Simulation summary

We ran r²SCAN+rVV10 on matlockite-type CaHBr and found that its elastic constant C11 is 92.8 GPa, its elastic constant C12 is 17.3 GPa, its elastic constant C13 is 21.4 GPa, its elastic constant C33 is 22.9 GPa, its elastic constant C44 is 23.0 GPa and its elastic constant C66 is 30.5 GPa.
We ran r2SCAN on La₅RuSn₃ (P6₃/mcm, hexagonal) and found that its resistivity–mean free path product along the worst axis is 63.6 ×10⁻¹⁶ Ω m².